{"formula": "SiC (silicon carbide)", "sg": "F-43m", "case": "O substituting for Si at the (111) coherent twin boundary, rotational twin, charge state 0", "xc": "DFT (r2SCAN)", "m_O at the fault-plane nearest site [Bohr magnetons]": 0.00, "μ(O) far from the fault [Bohr magnetons]": 0.00}
{"formula": "clean (001)-oriented C54 TiSi2 surface", "case": "C atom (bonded to 3 H and C) of intact adsorbed BuSH, surface coverage 0.64 nm⁻²", "xc": "r2SCAN on r2SCAN+rVV10 geometries", "remark": "the thin slab distorts; the surface is metastable, as it has a lower form", "C Bader charge (ground state) [e]": -0.05, "C Bader charge (core-hole state, incl. hole charge) [e]": -1.12, "gain in QTAIM electron population of the adsorbate due to the core hole (exaggerates the charge transfer)": 0.35}
{"formula": "clean (110) facet of W", "case": "bis(ethylcyclopentadienyl)ruthenium adsorbed on a full inhibitor layer of pyridine (bound by pyridine → C5H4N* + ½ H2; 4.7 per nm²), less one molecule per cell,, cell footprint 1.48 nm²", "xc": "r2SCAN+rVV10", "nearest-neighbour distance from the molecule's C to inhibitor H [angstrom]": 2.55, "height of the precursor's Ru relative to the undisturbed layer's topmost non-H atom [angstrom]": 2.8, "net QTAIM (Bader) charge of the adsorbed species [e]": 0.00}
{"formula": "methylated a-SiO2 (SiOCH model) with 2.8 Si-CH3 and 1.4 OH per nm²", "case": "reaction O-H* + CoCp(CO)2 → O-Co(CO)2* + CpH (CoCp(CO)2 = dicarbonyl(cyclopentadienyl)cobalt), cell footprint 1.45 nm²", "xc": "r2SCAN+rVV10", "remark": "not checked against measurements; a structure isn't fully relaxed; one patch of a glass that a learned potential made; the slab may have a lower form", "reaction energy between isolated reactants and isolated products [eV]": 1.64, "E_des of the gaseous product [eV]": 0.84}
{"formula": "Aurivillius-phase strontium bismuth tantalate", "sg": "Cmc21", "case": "Zn replacing Ta, using elemental reference phases for the atomic chemical potentials", "xc": "r2SCAN with HSE06 band edges", "remark": "not checked against measurements", "formation energy for EF in the middle of the band gap [eV]": 8.30, "lowest-formation-energy charge state at midgap [e]": -3}
{"formula": "gas-phase dissociative attachment (e + Mg(SH)2 → SH⁻ + Mg(SH))", "xc": "B2GP-PLYP-D3(BJ)//ωB97X-D3(BJ)", "remark": "not checked against measurements", "thermochemical threshold at 0 K [eV]": 1.30}
{"formula": "amorphous In-Ga-Zn oxide (In:Ga:Zn = 10:1:1)", "case": "In atom (bonded to 5 O; 3.28 Å from the defect) at an O vacancy (charge +2; the missing O was bonded to 3 In and 1 Zn; nearest metals In at 2.5 Å, In at 2.5 Å, In at 2.6 Å, Zn at 2.7 Å and In at 3.3 Å)", "xc": "DFT (r2SCAN)", "remark": "such values missed their lab check, which had only other elements; a learned potential made the glass", "indium-115 quadrupolar coupling C_Q [MHz]": 145, "EFG tensor asymmetry": 0.47}
{"formula": "otherwise Cl-covered Ge(001)-2×1", "case": "reaction AsH3(g) → AsH2* + H* (dissociative adsorption) at the two atoms of one dimer (bare Ge and bare Ge), 2.56 nm² cell", "xc": "transition-state theory on r2SCAN+rVV10", "remark": "this method missed its lab check on barriers", "log10 of the surface reaction rate constant in s⁻¹, starting from the adsorbed state, at 300 °C": 6.0, "log10 of the surface reaction rate constant in s⁻¹, starting from the adsorbed state, at 400 °C": 7.0, "log10 of the surface reaction rate constant in s⁻¹, starting from the adsorbed state, at 500 °C": 7.7}
{"formula": "a-GaZnO (Ga:Zn = 1:5)", "case": "Zn atom (bonded to 4 O; 3.88 Å from the defect) at interstitial H (charge -1; as H on metal; nearest metals Zn at 1.6 Å, Zn at 2.7 Å, Zn at 2.8 Å, Zn at 3.0 Å and Zn at 3.2 Å)", "xc": "DFT (r2SCAN)", "remark": "not checked against measurements; a learned potential made the glass; usually not the lowest form at this charge; includes a lasting rearrangement of the glass; without the cell's charged background, about 0.2 eV higher per unit of positive charge; with the core hole its sign may differ", "Zn 1s BE shift (initial state only) vs. mean Zn BE of the defect-free film [eV]": -0.23, "Zn 1s BE shift (initial state only, same atom, defective minus pristine) [eV]": -0.13}
{"formula": "gas-phase reaction SnMe3(iPr) → SnHMe3 + propene", "xc": "r2SCAN-D4//PBE0-D3(BJ)", "remark": "not checked against measurements", "HTS − H_reactants at 298 K, single step [kJ mol⁻¹]": 305.2}
{"formula": "amorphous InGaZnO4 quenched at 270 K/ps", "case": "O atom (bonded to 2 Ga and 1 Zn at 1.83 to 1.97 Å), pristine, quenched model 7", "xc": "HSE06 on r2SCAN geometries", "remark": "such values missed their lab check; a learned potential made the glass", "¹⁷O C_Q [MHz]": 4.73}
{"formula": "Si substituting for Mo at the Σ9 (114)[1-10] symmetric tilt grain boundary in bcc Mo", "case": "one Si atom per 0.21 nm² of boundary, pulled along its normal at 0 K with the lateral lattice held, 36-site bicrystal 4.5 Å across at its narrowest with boundaries 14 Å apart, strain counted from the clean bicrystal's length, tension positive", "xc": "DFT (r2SCAN)", "σn at ε = 0% [GPa]": 7.7, "σn at ε = 3% [GPa]": 15.9, "σn at ε = 6% [GPa]": 21.5, "σn at ε = 9% [GPa]": 25.5, "σn at ε = 10.5% [GPa]": 26.3, "σn at ε = 11.25% [GPa]": 25.6}